Calculated properties

formula & space group & system & theory & result \\
\hline
rhombohedral GaInO3 & R-3, #148 & under uniaxial strain of -3% in the [11-20] direction & PET-OMat-S (machine-learned potential) & energy relative to the unstrained cell 6.509 meV/atom; uniaxial stress, positive in tension -5.792 GPa \\
tetragonal CuIn5Se8 & P-42m, #111 & under biaxial strain of +2% in the (001) plane & PET-OMAD-S (machine-learned potential) & energy relative to the unstrained cell 2.741 meV/atom; mean in-plane stress, positive in tension 0.786 GPa \\
4H-Ge & - & +2.25% equibiaxial strain in (0001), other strain components zero & LDA & energy relative to the unstrained cell 11.78 meV/atom; mean in-plane stress, positive in tension 3.504 GPa \\
monoclinic AlGa4InSb6 & Cm, #8 & under biaxial strain of +3% in the (001) plane & PBE & energy relative to the unstrained cell 13.27 meV/atom; mean in-plane stress, positive in tension 2.253 GPa \\
monoclinic ordered Ga0.625Al0.375As0.5Sb0.5 & Cm, #8 & under uniaxial strain of +1% in the [100] direction & LDA & energy relative to the unstrained cell 0.807 meV/atom; uniaxial stress, positive in tension 1.092 GPa \\
10H-SZn & P63mc, #186 & under biaxial strain of -0.8% in the (0001) plane & Stillinger-Weber (force field) & energy relative to the unstrained cell 0.873 meV/atom; mean in-plane stress, positive in tension -0.929 GPa \\
PtSnTe4 & - & sheet, +1.2% in-plane biaxial strain & MACE-MPA-0 (machine-learned potential) & energy relative to the unstrained cell 2.342 meV/atom; mean in-plane stress, positive in tension 0.642 N/m \\
hexagonal MoN2Ti & P-6, #174 & +4.5% equibiaxial strain in (0001), other strain components zero & PET-OMat-S (machine-learned potential) & energy relative to the unstrained cell 76.07 meV/atom; mean in-plane stress, positive in tension 23.20 GPa \\